First-principles data

At the HSE06 ΔSCF on r2SCAN geometries level, a N-for-O substitution neighboring a Ti-for-Zr substitution in monoclinic ZrO2 (charge -1, on the O site with 4 Zr at 2.15 to 2.27 Å, atom: Ti with 1 N at 1.94 Å and 6 O at 1.96 to 2.39 Å, part of the defect) (remark: such values missed their lab check, which had only other elements) shows a core-level Ti 2p binding-energy shift (relative to Ti on Zr's site at charge 0) of -0.97 eV.